Q: What does rev-vdW-DF2 give for iridium incorporated substitutionally at one lattice site 4.0 Å into ferromagnetic nickel from its (111) surface?
A: The vertical offset of Ir above the highest atoms of the clean substrate is -3.98 angstrom, the Ir off-centering distance is 0.03 angstrom, the nearest Ir–Ni separation is 2.49 angstrom, the Bader effective charge of Ir is -0.39 e, the ΔM_slab is -0.1 μ_B and the largest host-lattice atomic displacement u_max is 0.07 angstrom.